DFT results

A neutral vacancy on the Zr sublattice (site 1 of 2) in Hf3Zr2N5 in No. 8 (calculated in a cell of 30 atoms) was studied in r²SCAN, where its D(E) averaged from about 0.4 eV below to about 0.4 eV above E_F equals 0.289 states/eV per atom. Within r2SCAN+SOC, Zr2AuAg in No. 99 is found to have a D(E) averaged from about 0.4 eV below to about 0.4 eV above E_F of 0.507 states/eV per atom. Within r²SCAN, HfPdGe in No. 157 is found to have a D(E) averaged from about 0.4 eV below to about 0.4 eV above E_F of 0.351 states/eV per atom. Within GGA-PBEsol, Ir5RhCo8 in No. 5 is found to have a D(E) averaged from about 0.4 eV below to about 0.4 eV above E_F of 1.327 states/eV per atom, a spin polarisation in the vicinity of the Fermi level of -16.03 %, a largest local spin magnetic moment μ_spin of 1.665 μ_B and an energy relative to the composition-weighted average of Ir3Co4 and Rh3Co4 in their Imm2 forms of 1.675 meV per atom. B at the N position (site 2 of 5) in Zr3Ti5N8 in No. 22 (sublattice concentration 1/16) was studied in TM, where its D(E) averaged from about 0.4 eV below to about 0.4 eV above E_F equals 0.408 states/eV per atom. Mg5Zn in No. 47 was studied in r²SCAN, where its D(E) averaged from about 0.4 eV below to about 0.4 eV above E_F equals 0.368 states/eV per atom. A neutral vacancy on the Ni sublattice in Ni2Cu7 in No. 162 (calculated in a cell of 27 atoms) was studied in BEEF-vdW, where its D(E) averaged from about 0.4 eV below to about 0.4 eV above E_F equals 0.524 states/eV per atom. Within r²SCAN, ThFe2Ge2 in I4/mmm is found to have a D(E) averaged from about 0.4 eV below to about 0.4 eV above E_F of 0.694 states/eV per atom. Heusler FeCo2Ge in Fm-3m was studied in MN15-L, where its D(E) averaged from about 0.4 eV below to about 0.4 eV above E_F equals 0.218 states/eV per atom, its spin polarisation in the vicinity of the Fermi level equals 27.39 % and its largest local spin magnetic moment μ_spin equals 3.166 μ_B. Within r²SCAN, NbS in No. 164 is found to have a D(E) averaged from about 0.4 eV below to about 0.4 eV above E_F of 0.582 states/eV per atom. Within HSE, Pt substituting for Ir in IrCoCu2Al6 in P3m1 (1 in 4) is found to have a D(E) averaged from about 0.4 eV below to about 0.4 eV above E_F of 0.191 states/eV per atom. Within HISS, Pt4LiCu11 in No. 40 (dopants far apart) is found to have a D(E) averaged from about 0.4 eV below to about 0.4 eV above E_F of 0.218 states/eV per atom. A neutral Sr interstitial in Sr2Pd4Sn3As in P-4m2 (30-atom cell) was studied in r²SCAN, where its D(E) averaged from about 0.4 eV below to about 0.4 eV above E_F equals 0.460 states/eV per atom. A neutral vacancy on the As sublattice (next to 3 Os and 6 Zr) in ZrOsAs in No. 157 (calculated in a cell of 27 atoms) was studied in HSE, where its D(E) averaged from about 0.4 eV below to about 0.4 eV above E_F equals 0.265 states/eV per atom. Within r²SCAN, a neutral vacancy on the Ti sublattice (3-fold site) in Ti3SiN2 in No. 194 (calculated in a cell of 48 atoms) is found to have a D(E) averaged from about 0.4 eV below to about 0.4 eV above E_F of 0.378 states/eV per atom. Within AM05, Mg6MnFeO8 in P4/mmm is found to have a D(E) averaged from about 0.4 eV below to about 0.4 eV above E_F of 0.224 states/eV per atom, a spin polarisation in the vicinity of the Fermi level of 78.89 % and a largest local spin magnetic moment μ_spin of 4.218 μ_B. Within r²SCAN, a neutral vacancy on the S sublattice in Sc2SeS in No. 194 (calculated in a cell of 32 atoms) (remark: doubtful: the average over energy may be far from the value at the Fermi level itself, and can even change the other way) is found to have a D(E) averaged from about 0.4 eV below to about 0.4 eV above E_F of 0.486 states/eV per atom. A neutral O interstitial in Ba3FeBi2O9 in P-3m1 (30-atom cell) was studied in r²SCAN, where its D(E) averaged from about 0.4 eV below to about 0.4 eV above E_F equals 0.084 states/eV per atom, its spin polarisation in the vicinity of the Fermi level equals -13.23 %, its net spin magnetization integrated over the cell equals 8.801 μ_B and its largest local spin magnetic moment μ_spin equals 3.813 μ_B. Sr3Ir4Ga4 in No. 121 was studied in optB88-vdW, where its D(E) averaged from about 0.4 eV below to about 0.4 eV above E_F equals 0.559 states/eV per atom. Within SOGGA, Ir at the Fe position in Sr3RuFe2O9 in No. 164 (sublattice concentration 1/6) is found to have a D(E) averaged from about 0.4 eV below to about 0.4 eV above E_F of 0.432 states/eV per atom, a spin polarisation in the vicinity of the Fermi level of 16.26 %, a net spin magnetization integrated over the cell of 26.61 μ_B and a largest local spin magnetic moment μ_spin of 3.326 μ_B. Sc6Ge2N in No. 225 was studied in GGA-PBEsol, where its D(E) averaged from about 0.4 eV below to about 0.4 eV above E_F equals 0.994 states/eV per atom. A neutral vacancy on the Sc sublattice in Sc2HfN2 in No. 166 (calculated in a cell of 35 atoms) was studied in AM05, where its D(E) averaged from about 0.4 eV below to about 0.4 eV above E_F equals 0.538 states/eV per atom. MgIr2In in No. 225 was studied in vdW-DF-C09, where its D(E) averaged from about 0.4 eV below to about 0.4 eV above E_F equals 0.375 states/eV per atom. CoPtCu3 in No. 8 was studied in GGA-PBEsol, where its D(E) averaged from about 0.4 eV below to about 0.4 eV above E_F equals 0.676 states/eV per atom, its spin polarisation in the vicinity of the Fermi level equals -47.30 %, its G_VRH equals 81.09 GPa, its VRH-averaged elastic modulus E equals 214.5 GPa, its largest local spin magnetic moment μ_spin equals 1.636 μ_B and its ν (Hill average) equals 0.323. Mo5RuAl2 in P-4m2 was studied in r²SCAN, where its D(E) averaged from about 0.4 eV below to about 0.4 eV above E_F equals 0.541 states/eV per atom. Within HSE, Si substituting for Nb (next to 5 Au and 9 Nb) in Nb3Au2 in I4/mmm (16.7% Si) is found to have a D(E) averaged from about 0.4 eV below to about 0.4 eV above E_F of 0.545 states/eV per atom. Within GGA-PBEsol, a neutral vacancy on the Pt sublattice (next to 8 Pt, 2 Ti and 2 Y) in YTiPt6 in No. 123 (calculated in a cell of 32 atoms) is found to have a D(E) averaged from about 0.4 eV below to about 0.4 eV above E_F of 0.470 states/eV per atom. Within GGA-PBEsol, La2Rh3Hg in No. 166 is found to have a D(E) averaged from about 0.4 eV below to about 0.4 eV above E_F of 0.656 states/eV per atom. Within HSE, ZrTiTe4 in No. 10 is found to have a D(E) averaged from about 0.4 eV below to about 0.4 eV above E_F of 0.255 states/eV per atom. Within HSE, IrRhNiAl3 in No. 156 is found to have a D(E) averaged from about 0.4 eV below to about 0.4 eV above E_F of 0.382 states/eV per atom. A neutral Pd-on-Ag antisite defect (site 1 of 2) in Pd12Ag3Cu in No. 123 (calculated in a cell of 32 atoms) was studied in r2SCAN+SOC, where its D(E) averaged from about 0.4 eV below to about 0.4 eV above E_F equals 1.070 states/eV per atom. Within r2SCAN+SOC, a neutral vacancy on the Si sublattice (next to 2 Ge, 4 Mo, 4 Ru and 4 Si) in Mo2Ru3Si3Ge2 in No. 10 (calculated in a cell of 30 atoms) is found to have a D(E) averaged from about 0.4 eV below to about 0.4 eV above E_F of 0.575 states/eV per atom.